Simulation summary

compound & symmetry & system & functional & result \\
\hline
CaIrAl4Si2 & P4/mmm & - & PBEsol & electronic density of states near the Fermi level (within about 0.4 eV) 0.222 states/eV per atom \\
In3Ga3Se8 & R-3m & - & revTPSS & electronic density of states near the Fermi level (within about 0.4 eV) 0.270 states/eV per atom \\
Ti2As & P31m & Mo substituting for Ti (11-fold site), 1 in 18 & PBEsol & electronic density of states near the Fermi level (within about 0.4 eV) 0.853 states/eV per atom \\
titanium copper fluoride TiCu2F8 & P-3m1, trigonal & - & PBEsol & electronic density of states near the Fermi level (within about 0.4 eV) 0.791 states/eV per atom; spin polarization near the Fermi level -19.65 %; maximum atom-resolved spin moment 0.189 Bohr magnetons \\